{"compound": "BeCo", "space_group": "Pm-3m", "system": "neutral Be-on-Co antisite, 32-atom cell, Co-rich", "method": "GGA-PBE", "E_form [eV]": 0.7}
{"compound": "anatase-type ZrO₂(110)", "space_group": "I4₁/amd", "system": "thickness t = 4.2 Å", "method": "GGA-PBEsol", "electron affinity χ [eV]": 2.6, "measured": "ZrO2 (phase not stated): electron affinity 2.5 eV"}
{"compound": "Ba₂Mg₃Hf₂Co₂", "space_group": "P2/m", "method": "PET-OMat-S (machine-learned potential)", "atomic volume [Å³ per atom]": 25}
{"compound": "ordered Ga₀.₅Al₀.₅N(110)", "space_group": "P4/mmm", "system": "thickness t = 16.6 Å", "method": "optB88-vdW", "remark": "doubtful: it includes the strain energy of another functional's geometry", "surface energy σ [J/m²]": 1.3}
{"compound": "ordered GaP₀.₂₅As₀.₇₅(11-20)", "space_group": "R3m", "system": "thickness t = 10.1 Å", "method": "GGA-PBEsol", "remark": "doubtful: it includes the strain energy of another functional's geometry", "surface energy σ [J/m²]": 0.7}
{"compound": "BN(110)", "space_group": "F-43m", "system": "thickness t = 5.1 Å", "method": "LAK", "ionisation energy [eV]": 6.8}
{"compound": "PtNiCu₂", "space_group": "C2/m", "method": "EAM (force field)", "Hill shear modulus [GPa]": 60.95, "Young's modulus E in the Hill approximation [GPa]": 164.2, "ν (Hill average)": 0.347, "polycrystalline longitudinal elastic wave velocity vl [km/s]": 4.387, "transverse elastic wave velocity in the polycrystal [km/s]": 2.125, "Debye temperature from elastic wave velocities [K]": 313.1}
{"compound": "LiFeO₂(11-20)", "space_group": "R-3m", "system": "thickness t = 8.4 Å", "method": "GGA-PBEsol", "average nearest-neighbor distance [Å]": 1.909, "extent of the slab's atomic coordinates along the surface normal [Å]": 6.905, "min. internuclear distance [Å]": 1.859}
{"compound": "Cd₂SnO₄", "system": "(010) film, t ≈ 10 Å, outermost Cd atoms replaced with Ge", "method": "GGA-PBE", "calculated band gap [eV]": 1.5}
{"compound": "wurtzite GaN", "space_group": "P6₃mc", "system": "S(N), -0.75% (0001) epitaxial strain, dopant fraction 1/18", "method": "GGA-PBEsol", "calculated widest DOS gap near the Fermi level EF [eV]": 1.704, "calculated highest occupied to lowest unoccupied eigenvalue gap [eV]": 0.000, "measured": "undoped GaN (wurtzite, P63mc): band gap 3.42 eV (300 K)"}
{"compound": "tetragonal PbTiO₃", "space_group": "P4mm", "system": "neutral V(O) (next to 2 Ti), biaxial ε∥ = +2% on (001), 40 atoms/cell", "method": "HSE", "calculated widest DOS gap near the Fermi level EF [eV]": 1.835, "calculated highest occupied to lowest unoccupied eigenvalue gap [eV]": 0.648}
{"compound": "Cu₂NI(100)", "space_group": "C2", "system": "thickness t = 9.3 Å", "method": "GGA-PBEsol", "remark": "doubtful", "density of states within about 0.2 eV of the Fermi energy [states/eV per atom]": 0.360}
{"compound": "BiSbSe₃", "space_group": "R3m", "method": "PBE+D3(BJ)", "atomic volume [Å³ per atom]": 27}
{"compound": "ordered In₀.₅Al₀.₅N", "space_group": "R3m", "system": "C(N) (next to 1 Al and 3 In), 1 of 14 replaced", "method": "r²SCAN", "lattice constant a [Å]": 3.299, "c [Å]": 16.56, "average distance from the dopant site to its 4 nearest neighbors [Å]": 2.072, "change in cell volume per atom [%]": 0.707}
{"compound": "CoFe(010)", "space_group": "Cmmm", "system": "thickness t = 4.0 Å", "method": "GGA-PBEsol", "average nearest-neighbor distance [Å]": 2.353, "extent of the slab's atomic coordinates along the surface normal [Å]": 2.023, "min. internuclear distance [Å]": 2.294}
{"compound": "InAlO3", "space_group": "Cm", "method": "r2SCAN+D3(BJ)", "calculated band gap [eV]": 2.4}